Simulation summary

P4/nmm Bi2OS2(001) on Fm-3m MgSe(100) / r2SCAN+rVV10 / interfacial work of separation 0.833 J m⁻² / minimum interfacial distance 2.70 Å / potential step due to the interface dipole -0.0683 eV